lutetium-doped HfO2 in the polar Pca2_1 phase, Lu on 6.25% of cation sites with compensating V_O on 1.56% of O sites, (001) film at -2% biaxial strain, one quasi-random Hf30Lu2O63 cell, single domain, axis 1 the long one and 3 along the polarization as counted from fluorite
functional: DFT-LDA
remark: not checked against measurements
elastic modulus C11: 466 GPa
elastic modulus C22: 411 GPa
elastic modulus C33: 434 GPa
elastic modulus C23: 159 GPa
elastic modulus C13: 160 GPa
elastic modulus C12: 215 GPa